First-principles data

[PBE0-D3(BJ)//ωB97X-D3(BJ)] gas-phase dissociation Si(nPr)(OMe) → Si(nPr) + OCH3 (remark: not checked against measurements): 0 K bond dissociation energy = 4.43 eV
[PBE0-D3(BJ)//ωB97X-D3(BJ)] cleavage of the HfBr–O bond in gas-phase HfOBr (remark: not checked against measurements): 0 K bond dissociation energy = 7.59 eV
[ωB97M-V//ωB97X-D3(BJ)] the gas-phase dissociation WO2(OEt)2 → WO(OEt)2 + O (remark: not checked against measurements): 0 K bond dissociation energy = 6.75 eV
[PBE0-D3(BJ)//ωB97X-D3(BJ)] ZnO → Zn + O (gas phase) (remark: not checked against measurements; the neutral has a lower form): 0 K bond dissociation energy = 1.20 eV
[CCSD(T)//ωB97X-D3(BJ)] the gas-phase dissociation MgI(NH2) → MgI + NH2 (remark: not checked against measurements): 0 K bond dissociation energy = 3.57 eV
[ωB97M-V//ωB97X-D3(BJ)] cleavage of the CF2BrCF2–F bond in gas-phase C2F5Br, parent molecule: bromopentafluoroethane (remark: not checked against measurements): 0 K bond dissociation energy = 5.29 eV
[ωB97M-V//ωB97X-D3(BJ)] the gas-phase dissociation (SiH3)2O → SiH3 + SiH3O (remark: not checked against measurements): 0 K bond dissociation energy = 5.48 eV
[r²SCAN-D4//ωB97X-D3(BJ)] cleavage of the SnH(NH2)2–H bond in gas-phase SnH2(NH2)2 (remark: not checked against measurements): 0 K bond dissociation energy = 2.84 eV
[B2GP-PLYP-D3(BJ)//ωB97X-D3(BJ)] gas-phase dissociation Mg(NH2)(OiPr) → Mg(OiPr) + NH2 (remark: not checked against measurements): 0 K bond dissociation energy = 3.48 eV
[B2GP-PLYP-D3(BJ)//ωB97X-D3(BJ)] cleavage of the SiHFI–H bond in gas-phase SiH2FI (remark: not checked against measurements): 0 K bond dissociation energy = 3.78 eV
[r²SCAN-D4//ωB97X-D3(BJ)] gas-phase dissociation P(NMe2)3 → P(NMe2)2 + NMe2 (remark: not checked against measurements): 0 K bond dissociation energy = 2.59 eV
[r²SCAN-D4//ωB97X-D3(BJ)] gas-phase dissociation Ta(NtBu) → Ta + NtBu (remark: not checked against measurements; an atom's spin-orbit lowering may be too small): 0 K bond dissociation energy = 5.71 eV
[r²SCAN-D4//ωB97X-D3(BJ)] the gas-phase dissociation Ag(dmae) → Ag + dmae, dmae: 2-dimethylaminoethoxo (remark: not checked against measurements): 0 K bond dissociation energy = 1.90 eV
[B2GP-PLYP-D3(BJ)//ωB97X-D3(BJ)] reaction Ca(O2CH)(g) → Ca(g) + O2CH(g) (remark: not checked against measurements): 0 K bond dissociation energy = 4.80 eV
[ωB97M-V//ωB97X-D3(BJ)] the gas-phase dissociation tBuCHO → CH3C(CH2)(CH3)CHO + H, parent molecule: 2,2-dimethylpropanal (remark: not checked against measurements): 0 K bond dissociation energy = 4.31 eV
[PBE0-D3(BJ)//ωB97X-D3(BJ)] gas-phase dissociation InMe2(SiH3) → InMe2 + SiH3 (remark: not checked against measurements): 0 K bond dissociation energy = 2.60 eV
[PBE0-D3(BJ)//ωB97X-D3(BJ)] gas-phase dissociation NEtMe2 → CH2NMe2 + CH3, parent molecule: ethyldimethylamine (remark: not checked against measurements): 0 K bond dissociation energy = 3.29 eV
[ωB97M-V//ωB97X-D3(BJ)] gas-phase dissociation SnH(OMe)3 → Sn(OMe)3 + H (remark: not checked against measurements): 0 K bond dissociation energy = 2.99 eV
[r²SCAN-D4//ωB97X-D3(BJ)] cleavage of the MoF4–O bond in gas-phase MoOF4 (remark: not checked against measurements): 0 K bond dissociation energy = 6.31 eV
[B2GP-PLYP-D3(BJ)//ωB97X-D3(BJ)] cleavage of the PF2–F bond in gas-phase PF3 (remark: not checked against measurements): 0 K bond dissociation energy = 5.52 eV
[CCSD(T)//ωB97X-D3(BJ)] gas-phase dissociation ZnEt(OMe) → ZnEt + OCH3 (remark: not checked against measurements): 0 K bond dissociation energy = 3.83 eV
[B2GP-PLYP-D3(BJ)//ωB97X-D3(BJ)] cleavage of the CFBrI–I bond in gas-phase CFBrI2 (remark: not checked against measurements): 0 K bond dissociation energy = 1.84 eV
[ωB97M-V//ωB97X-D3(BJ)] gas-phase dissociation RuCpH(CO) → RuCp(CO) + H (remark: not checked against measurements): 0 K bond dissociation energy = 2.98 eV
[ωB97M-V//ωB97X-D3(BJ)] gas-phase dissociation Ta(iPr)F4 → TaF4 + iPr (remark: not checked against measurements): 0 K bond dissociation energy = 2.70 eV